formula & symmetry & case & theory & remark & result \\
\hline
InGa5Te3Se3 & Cm & +1% biaxial strain in the (001) plane & r2SCAN+D3(BJ) & - & electron band mass 0.27 m_0 \\
CaY2Au2AgIn3 & Cm & - & r²SCAN & - & ρ 8.505 g/cc; nearest-neighbor distance averaged over all atoms 2.925 Å; cell parameter a 15.67 Å; b 7.806 Å; c 7.842 Å; β (conventional cell) 119.9 degrees \\
CrCu2 & I4/mmm, No. 139 & constrained to the CrAu2 lattice & HSE & - & calculated energy band gap 0.00 eV \\
MnFe2Si3 & Cmmm & - & PBEsol+DMFT & - & largest screened d-shell local moment in the paramagnetic phase 1.488 Bohr magnetons; largest equal-time local magnetic moment of any d shell 2.301 Bohr magnetons \\
AgRhSnZr & F-43m, No. 216 & - & MS1 & - & DOS within ~0.2 eV of EF 0.264 states/eV per atom; Fermi velocity averaged over the Fermi surface 2.869 10⁵ m/s \\
Pb4SnS3Se2 & I4/mmm & +1% uniaxial strain along [110] & GGA-PBEsol & - & average volume per atom 26.6 Å³/atom \\
Ge3Pb3Si2 & R3m, No. 160 & - & PET-OMat-S (machine-learned potential) & without LO-TO splitting & maximum zone-center phonon frequency (no LO-TO splitting) 385 cm^-1 \\
PtNi2CuGa4 & P4mm & - & vdW-DF-cx & - & DOS within ~0.2 eV of EF 0.359 states/eV per atom \\
Ir2Si2Sr & I4/mmm, No. 139 & uniaxial [100] strain of +1.5% & HSEsol & - & calculated energy band gap 0.00 eV \\
PtNi7 & Cmmm & +0.8% biaxial strain in the (001) plane & PBEsol+DMFT & - & calculated energy band gap 0.00 eV \\
Ge2PtTi6 & P-62m, No. 189 & - & SCAN & doubtful: it includes the strain energy of another functional's geometry & E_f -0.76 eV atom⁻¹ \\
C4H6Te4 & P21/c, No. 14 & - & rVV10 & - & minimum optical phonon frequency ω_min at the Γ point (imaginary modes negative) 16.25 cm^-1 \\